DFT results

Crystal & Symmetry & System & Method & Volume per atom [Å³ per atom] \\
\hline
hexagonal PdCo$_5$ & No. 187 & biaxial ε$_∥$ = -2.4%, (11$\bar{2}$0) plane & DFT (PBE) & 11.4 \\